Computed values

| compound | space group | system | functional | result |
|---|---|---|---|---|
| Ge₆SSe₄Te | Cm | at 1.5 GPa | PBEsol | volume per atom 21.5 A^3/atom |
| Cd3Sn3S4Se2 | C2/m | on the lattice of Pb3Sn3S4Se2 | HSE06 | calculated Eg 0.97 eV |